Calculated properties

v2-sregTM predicts that Hf_U in beta-uranium sesquinitride (1 in 12) has a density of states within about 0.4 eV of the Fermi energy of 0.795 states/eV per atom, a spin polarization near the Fermi level of 73.47 %, a total magnetic moment per cell of 16.03 Bohr magnetons and a maximum spin magnetic moment on a single atom of 1.551 Bohr magnetons.
SG4 predicts that the rhombohedral BiKSTe(11-20) surface (space group R3m) (8.6 Å film) has a computed energy gap of 1.72 eV.
SG4 predicts that Au_Zn in triclinic Zn₂La₁₃ (space group P-1) (1 in 4) has a density of states within about 0.4 eV of the Fermi energy of 1.451 states/eV per atom.
r2SCAN+rVV10 predicts that orthorhombic Mo₃WS₄Se₄ (space group Imm2) has a computed largest energy gap near the Fermi level of 1.035 eV and a computed energy separation between the highest filled and lowest empty states of 1.035 eV.
PBEsol predicts that a neutral C-on-N antisite in HgFeC4N4S4 (space group I-4) (28-atom cell) has a density of states within about 0.4 eV of the Fermi energy of 0.191 states/eV per atom, a spin polarization near the Fermi level of -90.02 %, a total magnetic moment per cell of 9 Bohr magnetons and a maximum spin magnetic moment on a single atom of 3.221 Bohr magnetons.
HSE06 predicts that neutral Fr_Rb in rhombohedral Ag₃Rb₂FrSb₂ (space group R-3m) (32-atom cell) has a computed largest energy gap near the Fermi level of 1.688 eV and a computed energy separation between the highest filled and lowest empty states of 1.688 eV.
PBEsol predicts that the (11-20) surface of Nb4AlSiC2 (space group P-6m2) (7.8 Å film) has a surface energy per unit area of 2.79 J m⁻².
PET-OMat-S (machine-learned potential) predicts that monoclinic Ga₄Zn₅Ca₂Sr (space group C2) has a ΔE_f of -0.32 eV/atom.
r2SCAN predicts that Au_Pt in tetragonal Ga₂CuPtY (space group P4/nmm) (1 in 6) has a density of states within about 0.4 eV of the Fermi energy of 0.453 states/eV per atom.
DD-RSH-CAM predicts that triclinic In₄K₄As₃P (space group P1) has a computed energy gap of 0.99 eV.
PBEsol predicts that the tetragonal Au₃V₂(110) surface (space group P4/nmm) (9.3 Å film) (remark: not the ground state) has a computed energy gap of 0.00 eV.
HSE06 predicts that orthorhombic CuPt₄La₂Si₃ (space group C222) has a density of states within about 0.4 eV of the Fermi energy of 0.382 states/eV per atom.
PBEsol predicts that neutral V_In in cubic InCu₄Ag (space group F-43m) (24-atom cell, from the pure elements) has an energy of formation of 1.96 eV.
r2SCAN predicts that Br_O in pyrite iridium oxide (6.25% Br) has a unit cell dimension a of 4.981 angstrom, an average bond length at the dopant site (3 nearest neighbors) of 2.232 angstrom and a relative change in volume per atom of 6.172 %.
MACE-MPA-0 (machine-learned potential) gives rhombohedral SrRb₂Se₂O₈ (space group R-3m) a C44 of 16.24 GPa, a Poisson's ratio (Voigt–Reuss–Hill average) of 0.361, a polycrystalline longitudinal elastic wave velocity v_l of 3.304 km s⁻¹, a transverse elastic wave velocity in the polycrystal of 1.543 km s⁻¹ and an elastic Debye temperature θ_D of 200.1 K.
AM05 gives Co_In in cubic InPd₃ (space group Pm-3m) (1 in 8) (remark: doubtful: it includes the strain energy of another functional's geometry) a substitutional energy of 2.71 eV.
PBE0 predicts that neutral V_Se (site 7 of 7) in trigonal Sn₄HfS₃Se₇ (space group P3m1) (45-atom cell) has a computed largest energy gap near the Fermi level of 1.567 eV and a computed energy separation between the highest filled and lowest empty states of 1.567 eV.
MVS gives monoclinic VAlGa₂Mg₂S₆Se₂ (space group Cm) (remark: doubtful) a hole effective mass m_h* harmonically averaged over directions of 4.454 m0.
mBEEF gives the (001) surface of CaMgIn (space group P4/nmm) (16.4 Å film) a WF of 3.01 eV.
PET-OMat-S (machine-learned potential) predicts that the tetragonal Ru₄NbY₃(110) surface (space group P4/mmm) (4.6 Å film) has a surface energy per unit area of 1.31 J m⁻².
HSE06 predicts that Pt_Ni in hexagonal nickel nitride (Ni₃N) (space group P6₃22) (1 in 18) has a density of states within about 0.4 eV of the Fermi energy of 0.373 states/eV per atom.
PBEsol gives Ge3Se4 (space group C2/m) a unit cell dimension a of 14.42 angstrom, a unit-cell edge length b of 3.712 angstrom, a unit cell dimension c of 6.515 angstrom, a ρ of 5.671 g/cm^3, a mean NN distance of 2.633 angstrom and an angle between the a and c axes of the conventional cell of 116.3 degrees.
HSE06 gives hexagonal Al₃CoNb₂ (space group P6₃/mmc) a density of states within about 0.4 eV of the Fermi energy of 0.514 states/eV per atom.
BEEF-vdW predicts that neutral vanadium on the Pd site (next to 8 Pd, 3 Pt and 1 V) in orthorhombic Pd₆Pt₂V (space group Fmmm) (27-atom cell, from the pure elements) (remark: doubtful: it includes the strain energy of another functional's geometry) has an energy of formation of -0.83 eV.
r2SCAN predicts that a neutral Zn vacancy (site 1 of 2) in Zn3Al (space group I4/mmm) (32-atom cell) has a density of states within about 0.4 eV of the Fermi energy of 0.301 states/eV per atom.
r2SCAN predicts that the trigonal Nb₃TiC₂P₂(11-20) surface (space group P3m1) (4.9 Å film) has a surface energy per unit area of 2.50 J m⁻².
HSE06 gives the rhombohedral InAu₂Mg₄(10-11) surface (space group R-3m) (7.9 Å film) (remark: doubtful) a density of states within about 0.2 eV of the Fermi energy of 0.293 states/eV per atom.
mBJ predicts that P substituting for Si (site 8 of 13) in GeSi13 (space group Cm) (7.69% P) has a computed largest energy gap near the Fermi level of 0.916 eV and a computed energy separation between the highest filled and lowest empty states of 0.000 eV.
PBEsol gives Te_P in tetragonal Pt₅TiP (space group P4/mmm) (1 in 4) a substitutional energy of 2.75 eV.
r2SCAN+rVV10 gives monoclinic Co₂MoTi₃SiGe₂ (space group Pm) a computed energy gap of 0.00 eV.
PBEsol gives SrLa4Se5 (space group I4/mmm) a density of states within about 0.2 eV of the Fermi energy of 0.523 states/eV per atom, an isotropic shear modulus μ (Hill approximation) of 35.19 GPa, a VRH Young's modulus of 90.44 GPa, a C11 of 118.8 GPa, a C12 of 78.20 GPa and a C13 of 17.14 GPa.
PBEsol predicts that orthorhombic Mo₈W₃Nb (space group Cmmm) has a V/N of 15.6 A^3/atom.